Within r2SCAN on r2SCAN+rVV10 geometries, an isolated slab with 6 metal-atom layers built from bulk P21/c ZrO2 in the (-111) orientation (each face with 2 H2O taken up, 1 Sr-for-Zr substitution plus 1 O vacancy per 44 Å² cell, dopants in the slab center) (remark: not checked against measurements; sensitive to the arrangement of H) is found to have a vacuum-level step change abs(ΔE_vac(doped) − ΔE_vac(undoped)) of 0.05 eV.